{"compound": "InCu3S2", "space_group": "C2/m", "method": "PBEsol", "heat of formation [eV per atom]": -0.19}
{"compound": "InGaSe2", "space_group": "P-1", "method": "SevenNet-0 (machine-learned potential)", "heat of formation [eV per atom]": -0.50}
{"compound": "Sr2MgN6C6O6", "space_group": "R-3, #148", "method": "r2SCAN", "heat of formation [eV per atom]": -1.34}
{"compound": "indium arsenate", "space_group": "I-4, #82", "lab value": "InAsO4 (phase not stated): formation enthalpy = -233.8 kcal/mol (298 K)", "method": "r2SCAN", "heat of formation [eV per atom]": -1.48}